Simulation summary

1. alpha-quartz SiO2 (P3221), Al on Si's site next to F on O's site, charge +1, spin 1/2, about C1 symmetry, nucleus: O with 1 Si at 1.65 Å and 1 Al at 1.72 Å, with the most spin: r2SCAN on HSE06 geometries (remark: HSE06, which gave the structure, may spread the hole too far) integrated spin magnetization in the atom's Voronoi volume 0.353 electrons
2. the aqueous cleavage of the Si-N bond of Si(NH2)3-NHSiH3 (a cluster model of silicon nitride) by water (helped by ethylenediamine), 3 further explicit waters, etchant at 1 mol/L, associative path: PBE0-D3(BJ)/SMD//B3LYP-D4 (remark: this method missed its lab check) G_rel of the reactant complex (RC) at 25 °C, with the infinitely separated reactants set to zero 11.3 kJ mol⁻¹, G(TS1) − G(separated reactants) for Si–O formation at 25 °C 64.7 kJ mol⁻¹, relative Gibbs energy of intermediate 1 (adduct, 25 °C, separated reactants = 0) 57.5 kJ mol⁻¹, G_rel of the 2nd TS (H transfer, 25 °C, reference: reactants at infinite separation) 55.0 kJ mol⁻¹, free energy of intermediate 2 (an adduct) with respect to the isolated reactants at 25 °C 49.5 kJ mol⁻¹, ΔG‡ for H transfer via TS3 measured from the separated reactants at 25 °C 47.9 kJ mol⁻¹
3. wz-Al0.67Sc0.33N with a cation-site Ga concentration of 25%, relaxed lattice parameters and positions (zero stress), one Al20Sc16Ga12N48 SQS, no configurational averaging: DFT (PBEsol) static dielectric tensor component ε11 = ε22 at constant strain (3 ∥ c) 10.46, static dielectric tensor component ε33 at fixed strain 13.79
4. gaseous Zn(MeCp)⁻, singlet, rearranged, anion of: (methylcyclopentadienyl)zinc: ωB97X-D3(BJ) d_min(Zn–C) 2.751 angstrom
5. AlRh (Pm-3m), interstitial nitrogen diffusion: PBEsol on rescaled r2SCAN geometries (remark: not checked against measurements) Em (3D diffusion, without ZPE) 0.15 eV, Em for 3D diffusion (incl. r2SCAN ZPE) 0.14 eV
6. dissociation of Ru(TMM)(CO)2* into Ru(CO)2* and TMM* on Ru(10-15), tmm: trimethylenemethane: harmonic transition-state theory on optB88-vdW//rev-vdW-DF2 (remark: the same calculation in rev-vdW-DF2 missed its lab check on barriers; the saddle is mainly another motion than the bond's breaking) decadic logarithm of the forward rate coefficient in s⁻¹ at 200 °C 10.2, decadic logarithm of the forward rate coefficient in s⁻¹ at 300 °C 10.7, decadic logarithm of the forward rate coefficient in s⁻¹ at 400 °C 11.1, log10 of the reverse rate coefficient in s⁻¹ per surface site at 300 °C, for unit coverages of the reacting species 8.8
7. gas-phase dissociation AlH2(SMe) → AlH2 + SMe: ωB97M-V//ωB97X-D3(BJ) (remark: not checked against measurements) ΔE_diss(0 K) 3.94 eV
8. the transition state of the gas-phase oxidative addition RhCp + H2O → RhHCp(OH), singlet path: ωB97X-D3(BJ) modulus of the imaginary frequency ω‡ 1203 cm^-1, Hirshfeld charge of the first reactant fragment 0.17 e
9. rock-salt ZrN (Fm-3m), diffusion of the S_N-V_N complex, path: the lowest for long-range travel: RPBE (remark: not checked against measurements) migration barrier 3.70 eV
10. Si(OSiH3)3–OSiH3 + H2O (aqueous Si–O cleavage, SiO2 cluster model), pure water, 3 explicit water molecules added, via the associative pathway: ωB97M-V/C-PCM//B3LYP-D4 (remark: this method missed its lab check) G_rel of the reactant complex (RC) at 25 °C, with the infinitely separated reactants set to zero 32.1 kJ mol⁻¹, relative Gibbs energy of intermediate 1 (adduct, 25 °C, separated reactants = 0) 66.2 kJ mol⁻¹, free energy of intermediate 2 (an adduct) with respect to the isolated reactants at 25 °C 97.5 kJ mol⁻¹, relative Gibbs energy of the post-reaction complex (25 °C, separated reactants as zero) 36.4 kJ mol⁻¹
11. gas-phase dissociation AlF3(py)⁺ → AlF2(py)⁺ + F, py: pyridine: ωB97M-V//ωB97X-D3(BJ) (remark: not checked against measurements) dissociation energy D_0 2.08 eV
12. hydroxylated α-Al2O3(0001) slab carrying 15.3 bridging OH groups per square nanometer of surface, C atom (in a molecule with no bond to the surface; bonded to 2 O and C) of intact adsorbed acetic acid, 0.73 nm⁻² coverage: r2SCAN+rVV10 minimum bond distance r_min(C–O) 1.23 angstrom, maximum C–O bond length 1.31 angstrom, r(C-C) 1.50 angstrom, height above the topmost non-hydrogen atom of the adsorbate-free surface 3.1 angstrom
13. aqueous cleavage of the Ga-O bond of [Ga(OH)3-OSi(OH)3]⁻ (a cluster model of a silicate of Ga) by H2O2 (keeping its O-O bond), 3 additional explicit water molecules, 1 M etchant, pathway in which the metal first binds the incoming group: PBE0-D3(BJ)/SMD//B3LYP-D4 (remark: this method missed its lab check; includes the metal's uptake of water; the metal may hold too few waters; forms with a further bridge, which can be much lower, were left out) G_rel of the reactant complex (RC) at 25 °C, with the infinitely separated reactants set to zero -6.3 kJ mol⁻¹, free energy of TS1 (Ga–O formation with H transfer) relative to the isolated reactants at 25 °C 50.3 kJ mol⁻¹, ΔG for forming the first intermediate, with the bond unbroken and a new non-water ligand on the metal, from the separate reactants at 25 °C 0.8 kJ mol⁻¹, Gibbs free energy of TS2 (2 H transfers) relative to the separated reactants at 25 °C 57.6 kJ mol⁻¹, Gibbs free energy of the second intermediate (bond intact, new non-water ligand on the metal) relative to the separated reactants at 25 °C 36.1 kJ mol⁻¹, relative Gibbs energy of TS3 (Ga-O scission, 25 °C, separated reactants = 0) 40.6 kJ mol⁻¹
14. Gd- and Nb-codoped o-Hf0.5Zr0.5O2 (Pca2₁), Gd at 12.5% and Nb at 12.5% of the cation sublattice, relaxed lattice parameters and positions (zero stress), one Hf12Zr12Gd4Nb4O64 SQS, no configurational averaging: r2SCAN+rVV10 ECN(Gd) 6.7, average bond length lav of Gd 2.286 angstrom, ECN(Hf) 6.7, average bond length lav of Hf 2.134 angstrom, ECN(Zr) 6.7, average bond length lav of Zr 2.146 angstrom
15. aqueous oxidation of the Si-Si bond of Si(OSiH3)(SiH3)2-SiH3 (a cluster model of silicon under its native oxide) by H2O2, stepwise oxidation mechanism, 3 additional explicit waters, etchant concentration 1 mol/L: LC-ωPBE-D3(BJ)/SMD//B3LYP-D4 (remark: this method missed its lab check; the change with temperature is unreliable) log10 k (Eyring, per bond, k in s⁻¹, 80 °C, 1 M etchant) -7.8
16. free-standing puckered SnSe ML with Zn at one Sn site: rev-vdW-DF2 (remark: a lower bound, as the guest's own compounds aren't counted; not checked against measurements) neutral-state formation energy at Sn-rich chemical potentials, with hexagonal close-packed zinc as the Zn source 0.06 eV, neutral-state formation energy at Se-rich chemical potentials, with hexagonal close-packed zinc as the Zn source -0.62 eV
17. amorphous 3:1:2 indium-gallium-zinc oxide, O atom (bonded to 2 In and 1 Ga at 1.84 to 2.18 Å), melt-quench model no. 2, without defects: HSE06 on r2SCAN geometries (remark: such values missed their lab check; a learned potential made the glass) ¹⁷O quadrupole coupling C_Q (eQV_zz/h) 4.71 MHz
18. N2/Mo5Si3(110) (Si-terminated): rev-vdW-DF2 minimum adsorbate–surface N–Mo distance 2.07 angstrom, N–N bond length in the adsorbate 1.12 angstrom
19. NH adlayer on the Mo/Si-terminated (110) surface of tetragonal MoSi2, in-plane cell area 1.25 nm²: r2SCAN+rVV10//rev-vdW-DF2 (remark: not checked against measurements; the surface itself rearranges; at best metastable in rev-vdW-DF2; may be far too high, as forms that rebuild the surface were set aside) E_f per adsorbate at 15.2 nm⁻² (average, referenced to NH3(g) and H2(g)) 0.31 eV
20. gas-phase dissociative electron attachment e⁻ + SiH3(iPr-amd) → SiH3 + iPr-amd⁻, iPr-amd: N,N'-diisopropylacetamidinato: ωB97M-V//ωB97X-D3(BJ) (remark: not checked against measurements) Eth (thermochemical, 0 K) 2.03 eV
21. otherwise bare GaN(11-20), reaction H2(g) + C2H5* → H* + C2H6(g) (exchange with a surface group; the molecule's H atom bonds to the surface group's C atom, and the rest of the molecule stays on the surface) at a surface Ga atom, co-adsorbed H on an adjacent N, slab supercell with 1.14 nm² surface area per side: transition-state theory on r2SCAN+rVV10 (remark: not checked against measurements) log10 of the reaction rate per free site in s⁻¹ from the gas at 1 Torr and 700 °C -3.8, log10 of the reaction rate per free site in s⁻¹ from the gas at 1 Torr and 900 °C -2.5, log10 of the reaction rate per free site in s⁻¹ from the gas at 1 Torr and 1100 °C -1.5
22. SiH2I2_ads → SiH2I_ads + I_ads on silicon-terminated TiSi2(111) with the C54 structure: RPBE//rev-vdW-DF2 (remark: it probably has a faster way to split) transition-state level on the energy profile, with the gas-phase reactant as zero 0.59 eV
23. a-InGaZnO4 model prepared by cooling at 3 K/ps, O atom (bonded to 3 In and 1 Ga; 3.33 Å from the defect) at interstitial H (charge +1; as a hydroxyl; nearest metals Ga at 2.5 Å, Ga at 2.5 Å, In at 2.7 Å, In at 2.7 Å and In at 3.0 Å): DFT (r2SCAN) (remark: such values missed their lab check; a learned potential made the glass) ¹⁷O quadrupole coupling C_Q (eQV_zz/h) 1.22 MHz, ηQ 0.71
24. 4H-SiC (P63mc), phosphorus at the silicon position paired with a carbon vacancy, most stable geometry for each charge state: DD-r2SCAN (remark: not checked against measurements) relaxation volume (charge state -1, electron reservoir at the VBM) -2.0 Å^3, relaxation volume at charge -1, Fermi level at the bottom of the conduction band -2.5 Å^3, rate of change of the formation energy with equibiaxial tensile strain in (001), charge -1, Fermi level at the top of the valence band 141 meV/%, rate of change of the formation energy with uniaxial-stress tensile strain along [100], q = -1, Fermi energy at the valence band edge, lowest value over orientations -79 meV/%, formation energy change per unit tensile strain under [100] uniaxial stress, highest value over orientations, q = -1, EF at the valence band maximum 179 meV/%